Simulation summary

When Zn substituting for Pd in MgPtPd2 (P4/mmm) (1 in 16) is calculated with HSE06, the substitution energy is -0.89 eV. When RbKNaSb (F-43m) is calculated with r2SCAN, the hole mass (harmonic mean over directions) is 0.408 m_e. We ran PBEsol on Hf8C2N3 (C2/m) (remark: without LO-TO splitting) and found that its highest zone-center phonon is 677 cm⁻¹. When Fe3N2 (Pnma) is calculated with PBEsol, the lattice constant a is 5.689 Å, the lattice constant b is 2.627 Å, the lattice constant c is 10.99 Å, the density is 7.905 g/cm³, the mean distance to the nearest neighbour is 1.946 Å and the shortest distance between two atoms is 1.932 Å.